Simulation summary

rev-vdW-DF2 predicts that the band of the antisymmetric Si-H stretch of SiH3 bonded to Ge (2 modes per cell) at the reacting site after the step Si2H6(g) → SiH3* + SiH3* (at neighbouring atoms of two dimers in one row (bare Si and bare Ge)) on otherwise H-terminated Si(001)-2×1 (simulation cell of 2.4 nm²) (remark: the product may have lower forms) has an average length of the stretching bonds of 1.496 angstrom.